formula	space group	case	theory	remark	result
Fr₂AgAuCl₆	No. 139	-	hybrid DFT (HSE06)	-	energy of formation -1.16 eV per atom
Ta₂W₃	No. 166	(101̄1) face, 15.0 Å film	PET-OMat-S (machine-learned potential)	-	surface energy 3.36 J/m²
Sr₂CuO₂BrI	No. 107	-	DFT (PBEsol)	-	density of states within about 0.4 eV of the Fermi level 0.192 states/eV per atom
Ni3N	P6322	Al substituting for Ni, 1 in 18	BEEF-vdW	doubtful: it includes the strain energy of another functional's geometry	substitution energy -0.84 eV
Gd₂Bi₂S₃O₃	No. 8	-	hybrid DFT (HSE06)	-	net moment 1.40 μB per atom
Rb₂MgCl₂I₂	No. 139	selenium substitutional on iodine, 1 in 10	DFT (PBEsol)	-	net spin moment of the cell 1 μB; largest spin moment on one atom 0.584 μB
NbMnPt₁₄	No. 123	neutral platinum monovacancy (site 2 of 5), 32-atom cell	DFT (PBEsol)	-	density of states within about 0.4 eV of the Fermi level 1.042 states/eV per atom; spin polarisation near the Fermi level 9.43 %; largest spin moment on one atom 3.654 μB
CsHgFCl₂	No. 11	-	DFT (PBEsol)	without LO-TO splitting	top optical phonon 401 cm⁻¹
Hf3S5Te	P31m	neutral S-on-Te antisite, 54-atom cell, from the pure elements	DFT (r2SCAN)	doubtful: it includes the strain energy of another functional's geometry	defect formation energy -1.40 eV
MgTeMoO₆	No. 18	-	DD-r2SCANH	-	onset of strong absorption (10 per μm) 4.996 eV; reflectance at 589 nm 12.42 %; refractive index at 589 nm 2.088; extinction coefficient at 589 nm 0.000; refractive index at 193 nm 2.466; extinction coefficient at 193 nm 0.751
LaPdGa	No. 189	(101̄0) face, 18.6 Å film	hybrid DFT (HSE06)	-	calculated band gap 0.00 eV
TiMoC2	R-3m	(10-10) surface, 5.3 Å film	DFT (LDA)	doubtful: it includes the strain energy of another functional's geometry	surface energy 3.61 J/m²
ordered Mg₀.₅Hg₀.₅I	-	(112̄0)-oriented film, about 8 Å thick (on the ordered crystal's own axes), with Br for the outermost I	DFT (LDA)	-	electron affinity 3.43 eV
ordered Mn₃Si₀.₇₅Ge₀.₂₅	No. 221	-	r2SCAN+rVV10	doubtful: the cell isn't fully relaxed	density of states within about 0.4 eV of the Fermi level 0.523 states/eV per atom; spin polarisation near the Fermi level 98.58 %; largest spin moment on one atom 3.045 μB; energy of mixing from Mn3Ge and Mn3Si in the Fm-3m structure -79.73 meV/atom
α′-Ag3In	Pm-3m	Ni substituting for Ag, 8.33% Ni	HSEsol	-	density of states within about 0.4 eV of the Fermi level 0.270 states/eV per atom
Hf₄O	-	(010)-oriented film, about 14 Å thick	HSE12s	-	calculated band gap 0.00 eV
W3MoC4	-	(100) film, about 7 Å thick ({11-20} on the underlying hexagonal axes), with Cr for the outermost Mo	DFT (r2SCAN)	doubtful	work function 4.71 eV
ScCoP	No. 62	(010) face, 3.7 Å film	DFT (r2SCAN)	-	electron affinity 3.22 eV
Ba₃SrFe₂O₉	No. 164	neutral iron monovacancy, 45-atom cell, from the pure elements	MS-B86bl	not the ground state; doubtful: it includes the strain energy of another functional's geometry	defect formation energy 8.17 eV
HfSTe	P3m1	-	HSE06+D3(BJ)	-	calculated band gap 0.33 eV
MgSc₃Ir₂	No. 123	(110) face, 6.6 Å film	rev-vdW-DF2	doubtful	density of states within about 0.2 eV of the Fermi level 0.905 states/eV per atom
BaPdGe₂	No. 166	(112̄0) face, 8.6 Å film	hybrid DFT (HSE06)	doubtful: it includes the strain energy of another functional's geometry	surface energy 0.69 J/m²
PtPd₄Cu₄	No. 139	(100) face, 8.0 Å film	DFT (PBEsol)	-	surface energy 1.87 J/m²
Li₄Ti₄Pt₄Al₃Ga	No. 107	-	hybrid DFT (HSE06)	-	density of states within about 0.4 eV of the Fermi level 0.336 states/eV per atom
MnCu₃Fe₂Ge₆	No. 12	-	PET-OMat-S (machine-learned potential)	-	transverse speed of sound in a polycrystal 2.620 km/s; elastic Debye temperature 352.2 K
LaAuS₂	No. 51	(001) face, 17.3 Å film	HISS	-	electron affinity 3.77 eV
Zn₂GeSi₂O₈	No. 2	neutral oxygen monovacancy (site 2 of 4), 26-atom cell, from the pure elements	SevenNet-0 (machine-learned potential)	-	defect formation energy 4.63 eV
Ta2TiO6	P42/mnm	neutral Ta vacancy, 36-atom cell, from the pure elements	DFT (r2SCAN)	-	defect formation energy 1.33 eV
TiV₃O₆	No. 160	neutral antisite titanium on the vanadium sublattice (site 3 of 3), 30-atom cell	DFT (PBEsol)	-	density of states within about 0.4 eV of the Fermi level 0.401 states/eV per atom; spin polarisation near the Fermi level 10.83 %; net spin moment of the cell 1.286 μB; largest spin moment on one atom 0.348 μB
CsCl-type CoSi	No. 221	molybdenum substitutional on cobalt, 1 in 16	r2SCAN+rVV10	-	density of states within about 0.4 eV of the Fermi level 0.289 states/eV per atom; spin polarisation near the Fermi level -15.96 %; net spin moment of the cell 12.69 μB; largest spin moment on one atom 1.000 μB
Ba2MgAg3Zn4	P-4m2	neutral Ag-on-Zn antisite (site 2 of 3), 30-atom cell, from the pure elements	SOGGA	doubtful: it includes the strain energy of another functional's geometry	defect formation energy 0.01 eV
Fe₂Co₃	-	(0001)-oriented film, about 10 Å thick ({111} on the underlying cubic axes), with Mn for the outermost Fe	PBEsol+SOC	doubtful	net moment 0.38 μB per atom